Task: estimate the rev-vdW-DF2//r2SCAN+rVV10 result for the reaction Sn* + 4 F* + 3 Htfac(g) → Sn vacancy + SnF(tfac)3(g) + 3 HF(g) (tfac = trifluoroacetylacetonate) at a top Sn atom (originally bonded to 5 O and 1 F) on fluorinated rutile SnO$_{2}$(110) (9.3 F/nm²) (simulation cell with a 1.29 nm² cross-section parallel to the surface) (remark: r2SCAN+rVV10 missed its lab check on which materials etch; sensitive to the slab's thickness).
Answer: net reaction energy per atom removed 4.59 eV